DFT results

Formula; Method; Remark; Result
orthorhombic Ta₅B₆(010) with a tetragonal tungsten disilicide (001) overlayer; r2SCAN+rVV10; -; "separation work 5.03 J/m^2; shortest interfacial contact distance 2.31 Å; contact potential difference Φ(WSi₂) − Φ(Ta₅B₆) 0.25 eV"
Pm-3m AuZn(110) on R3m NiS(11-20); r2SCAN+rVV10; -; "separation work 1.35 J/m^2; shortest interfacial contact distance 2.34 Å; contact potential difference Φ(AuZn) − Φ(NiS) -0.59 eV"
cubic rubidium hexachloroplumbate (100) with a C49 zirconium disilicide (010) overlayer; r2SCAN+rVV10; this method failed a lab check: work of separation; separation work 0.42 J/m^2
wurtzite-stannite Cu₂MgSiSe₄(110) with a tetragonal niobium phosphide (001) overlayer; r2SCAN+rVV10; this method failed a lab check: work of separation; separation work 0.52 J/m^2
cubic germanium(111) with a tetragonal niobium phosphide (001) overlayer; r2SCAN+rVV10; this method failed a lab check: work of separation; separation work 1.55 J/m^2